First-principles data

compound  symmetry  method  remark  spin Hall conductivity in r2SCAN with the spin along its own flow [ħ/e S/cm]  spin Hall conductivity in r2SCAN [ħ/e S/cm]
cubic Hf3Al3C  Fd-3m  r2SCAN, intrinsic part, bands filled at 300 K  -  0  -842
tetragonal Ti2Re  I4/mmm  r2SCAN, intrinsic part, bands filled at 300 K  without its moments  19  -90
cubic Mg2IrAg  F-43m  r2SCAN, intrinsic part, bands filled at 300 K  -  0  497
rhombohedral PtAlO2  R-3m  r2SCAN, intrinsic part, bands filled at 300 K  -  530  354
tetragonal TaNb2O6  P42/mnm  r2SCAN, intrinsic part, bands filled at 300 K  -  22  -22
trigonal InBi3  P-3m1  r2SCAN, intrinsic part, bands filled at 300 K  -  468  551
HfSiTe  P4/nmm  r2SCAN, intrinsic part, bands filled at 300 K  -  15  -197
CuRhTe  Pnma  r2SCAN, intrinsic part, bands filled at 300 K  -  71  132
Lu2IrIn  Fm-3m  r2SCAN, intrinsic part, bands filled at 300 K  -  0  816
monoclinic Hf4Ta5C6  Cm  r2SCAN, intrinsic part, bands filled at 300 K  -  187  -1036
Ti3P-type Nb3Si  P42/n  r2SCAN, intrinsic part, bands filled at 300 K  -  153  -390
trigonal HfTa11C6  P-3m1  r2SCAN, intrinsic part, bands filled at 300 K  -  82  -1126